{"compound": "Ba4Bi3SbO12", "space_group": "C2/m", "method": "r2SCAN meta-GGA", "crystal density [g/cm^3]": 7.66}
{"compound": "ScMn2Al4", "space_group": "I4/mmm, No. 139", "method": "r2SCAN meta-GGA", "volume-normalized absorption cross section of a small nanosphere in water (400–700 nm) [μm²/μm³]": 15, "volume-normalized absorption cross section of a small nanosphere in water (700–1350 nm) [μm²/μm³]": 6.3}
{"compound": "CoPd3Te8", "space_group": "C2/m, No. 12", "method": "r²SCAN+rVV10", "interband imaginary permittivity ε″ at 3 eV": 9.8, "interband imaginary permittivity ε″ at 5 eV": 4.0}
{"compound": "Sr2Pt6BP", "space_group": "R-3m, No. 166", "method": "r2SCAN meta-GGA", "shortest Pt–B bond length [Å]": 2.14, "shortest Pt–P bond length [Å]": 2.43, "shortest Sr–Pt bond length [Å]": 3.13}
{"compound": "Rh6Ir2Cu", "space_group": "C2/m", "method": "r2SCAN meta-GGA", "intraband plasma frequency [eV]": 4.31, "rms band velocity at the Fermi level [×10⁵ m/s]": 2.80, "ρ_0 × λ [×10⁻¹⁶ Ω m²]": 8.26, "minimum unscreened plasma frequency [eV]": 4.15, "largest principal plasma frequency [eV]": 4.56, "product of resistivity and electron mean free path along the most favourable axis [×10⁻¹⁶ Ω m²]": 7.67}
{"compound": "SmCo9Si4", "space_group": "I4/mcm, No. 140", "method": "r2SCAN meta-GGA", "real part of the relative permittivity at 633 nm": -3.3, "ε″(633 nm)": 19}
{"compound": "YIrC2", "space_group": "Amm2, No. 38", "method": "r2SCAN meta-GGA", "second-order elastic constant C11 [GPa]": 184, "second-order elastic constant C12 [GPa]": 95.7, "second-order elastic constant C13 [GPa]": 72.4, "second-order elastic constant C22 [GPa]": 395, "second-order elastic constant C23 [GPa]": 252, "second-order elastic constant C33 [GPa]": 337}
{"compound": "Sr5SnS6", "space_group": "C2/m", "method": "r²SCAN+rVV10 shifted to the HSE06 gap", "energy at which direct absorption first reaches 1 per micrometre [eV]": 3.45, "calculated absorption onset energy minus bandgap [eV]": 0.67, "energy at which direct absorption first reaches 10 per micrometre [eV]": 3.84, "optical absorption coefficient for vertical transitions at a wavelength of 589 nm [per μm]": 0.00, "theoretical maximum power conversion efficiency of a 0.5 μm thick solar cell from direct absorption [%]": 1.8}